Calculated properties

HSEsol predicts that S6Sb3Y [Pmn2_1] has an average volume per atom of 23.4 Å^3/atom.